Computed values

Compound & System & Method & Remark & Charge state q(E$_{F}$ = E$_{F}$,electrode) [e] & Bader electron transfer from the defect to the electrode & Shortest bond length of the N atom, to Hf [Å] & Nitrogen Bader charge [e] \\
\hline
N on O's site in a stack of monoclinic HfO2(010) between TiN(001) electrodes with 7.5 more O per nm² & 7.4 Å from the electrode's outer plane at interface 1, in the monoclinic HfO2, at a site bonded to 3 Hf, 9.4×10¹³ per cm² & HSE06 & one site in one model & -1 & -0.38 & 1.990 & -1.70 \\